Calculated properties

formula; system; method; remark; result
F- and NH-bearing β-Si₃N₄(0001) (6.0 and 6.0 per nm² respectively); one impact of a neutral 25 eV Ar atom, normal incidence, aim point 0.1 Å from the highest-lying Si, line–atom distances 0.93 Å (F, 1.1 Å above top) and 0.10 Å (Si, 0.1 Å below top), 0 K slab, depth = distance below the highest host atom, negative when above; r2SCAN molecular dynamics; one trajectory, not a mean; "depth of the projectile (at 42.8 fs) -1.23 Å; depth of the projectile (at 66.8 fs) -1.62 Å; depth of the projectile (at 84.8 fs) -2.20 Å; depth of the projectile (at 101.3 fs) -2.79 Å; depth of the projectile (at 117.8 fs) -3.39 Å; depth of the projectile (at 134.3 fs) -3.99 Å"
initially clean Si(100)-p(2×2) buckled-dimer surface with Cl at a coverage of 10.2 × 10¹⁴ cm⁻²; one impact of a neutral 25 eV H atom, normal incidence, aimed 0.1 Å from the highest Si atom, on a line passing 1.85 Å from an Cl 1.0 Å above the top and 0.10 Å from an Si at the top, slab at 0 K, depths below the host's highest atom, negative above it; r2SCAN molecular dynamics; "the pseudopotentials make the closest collision's repulsion too low; one trajectory, not a mean"; "depth of the projectile (at 5.5 fs) -0.99 Å; depth of the projectile (at 6.6 fs) -1.57 Å; depth of the projectile (at 7.5 fs) -2.14 Å; depth of the projectile (at 8.5 fs) -2.71 Å; depth of the projectile (at 9.5 fs) -3.29 Å"